## In₂Al₃AsBi₄ (R3m)
HSE06 results
calculated E_gap: 0.00 eV